Task: estimate the DFT-PBEsol result for BGaAlP₃ in P3m1, No. 156.
Answer: formation enthalpy -0.24 eV atom⁻¹

Q: What does r²SCAN+D3(BJ)-ATM give for NbZr₂ in P6/mmm, No. 191?
A: The formation enthalpy is 0.17 eV atom⁻¹.

Q: What does DFT-PBEsol give for Al3In3P4As2 in P3m1?
A: The formation enthalpy is -0.33 eV atom⁻¹.

Task: estimate the DFT-HSE06 result for LaPt in P6₃/mmc, No. 194.
Answer: formation enthalpy -1.25 eV atom⁻¹
Experiment gives LaPt (Cmcm) a formation enthalpy of -199 kJ/mol (298 K, high temperature calorimetry).

Task: estimate the DFT-PBEsol result for AlP in P42/mnm.
Answer: formation enthalpy -0.50 eV atom⁻¹
In the lab, AlP (F-43m) shows a formation enthalpy of -166.5 kJ/mol (single crystal, 298 K).

Q: What does DFT-PBEsol give for HfTaAg in P4/nmm, No. 129?
A: The formation enthalpy is -0.07 eV atom⁻¹.

Task: estimate the mBEEF result for BaBO₃ in P1, No. 1 (remark: doubtful: it includes the strain energy of another functional's geometry).
Answer: formation enthalpy -2.67 eV atom⁻¹

Task: estimate the mBEEF result for CaYS₂ in P6₃/mmc, No. 194.
Answer: formation enthalpy -2.20 eV atom⁻¹

Task: estimate the rVV10 result for RuAuSn₄ in P4/mmm, No. 123.
Answer: formation enthalpy -0.09 eV atom⁻¹

Q: What does DFT-r2SCAN give for AcBr2I in Cmcm?
A: The formation enthalpy is -2.35 eV atom⁻¹.

Q: What does DFT (LDA) give for ZnGa₂S₂Te₂ in C2, No. 5?
A: The formation enthalpy is -0.57 eV atom⁻¹.

Q: What does DFT (LDA) give for YAlPAs in R3m, No. 160 (remark: doubtful: it includes the strain energy of another functional's geometry)?
A: The formation enthalpy is -0.69 eV atom⁻¹.

Q: What does PET-OMAD-S (machine-learned potential) give for Nb₃Cu in Pm3̄n, No. 223?
A: The formation enthalpy is 0.09 eV atom⁻¹.

Q: What does DFT (LDA) give for Ta₂MoSi₂ in P4/mbm, No. 127?
A: The formation enthalpy is -0.53 eV atom⁻¹.

Task: estimate the vdW-DF-cx result for SrCaNI in P3̄m1, No. 164.
Answer: formation enthalpy -1.69 eV atom⁻¹

Q: What does MS-B86bl give for Sr3In2O6 in I4/mmm (remark: doubtful: it includes the strain energy of another functional's geometry)?
A: The formation enthalpy is -2.07 eV atom⁻¹.

Q: What does DFT-PBEsol give for SrZnC₂O₆ in R3̄, No. 148?
A: The formation enthalpy is -1.92 eV atom⁻¹.

Q: What does SevenNet-0 (machine-learned potential) give for ZnHfN2 in P3m1?
A: The formation enthalpy is -1.00 eV atom⁻¹.

Q: What does rVV10 give for Sc3BiSe4Te2 in Cm?
A: The formation enthalpy is -1.20 eV atom⁻¹.

Q: What does DFT-HSE06 give for Sn₇Se₂Te₅ in C2/m, No. 12 (remark: doubtful: it includes the strain energy of another functional's geometry)?
A: The formation enthalpy is -0.29 eV atom⁻¹.

Task: estimate the MS2 result for L21 VFe₂Ga.
Answer: formation enthalpy -0.42 eV atom⁻¹

Task: estimate the PBEsol+SOC result for Sn₂GeSi₇ in R3m, No. 160 (remark: doubtful: it includes the strain energy of another functional's geometry).
Answer: formation enthalpy 0.11 eV atom⁻¹

Task: estimate the r²SCAN+rVV10 result for LaTiRh₂Zn in I4̄m2, No. 119.
Answer: formation enthalpy -0.65 eV atom⁻¹

Task: estimate the DFT-PBEsol result for V₂NiPd₅ in I4/mmm, No. 139.
Answer: formation enthalpy -0.20 eV atom⁻¹